First-principles data

We ran PBEsol on HSE06 geometries on S on C's site next to vanadium (V, which isn't a vacancy) on Si's site in 4H-SiC (P63mc) (4H polytype, charge 0, spin 3/2, on the quasi-cubic site of C and the quasi-cubic site of Si, about Cs symmetry) and found that its net spin on all the C atoms is 0.41 electrons, its net spin on all the S atoms is 0.09 electrons, its net spin on all the Si atoms is 0.61 electrons and its net spin on all the V atoms is 1.88 electrons.